First-principles data

| Formula | System | Functional | Remark | Activation barrier from the adsorbed reactant [eV] |
|---|---|---|---|---|
| reaction Ru(C6H6)(chd)* → Ru(chd)* + C6H6* on Ru(0001) precovered with 7.5 O per nm² | 1.59 nm² cell, chd: 1,3-cyclohexadiene | optB88-vdW//rev-vdW-DF2 | the same calculation in rev-vdW-DF2 missed its lab check on clean surfaces' barriers; DFT didn't follow the whole path; the saddle is mainly another motion than the bond's breaking | 1.11 |
| AlCl<sub>2</sub>(ads) → AlCl(ads) + Cl(ads) on the Mo(110) surface | - | RPBE//rev-vdW-DF2 | - | 0.05 |